Computed values

PBEsol predicts that Rb3KCd2Pb2 (Pm) has a bulk elastic modulus of 13 GPa.

PBEsol gives DyHgPb (F-43m) a bulk elastic modulus of 52 GPa.

MACE-MPA-0 (machine-learned potential) gives CoRuAg16 (C2/m) a bulk elastic modulus of 92 GPa.

PBEsol predicts that W4Ru5Ag (C2/m) has a bulk elastic modulus of 300 GPa.

PBEsol predicts that SrAg2S2 (I4/mmm) has a bulk elastic modulus of 69 GPa.

PBEsol gives Li2MgY3S6 (C2/m) a bulk elastic modulus of 65 GPa.

rVV10 predicts that MgCd2Cl6 (C2/m) has a bulk elastic modulus of 25 GPa.

PBEsol predicts that V6RhPd (Pm-3) has a bulk elastic modulus of 226 GPa.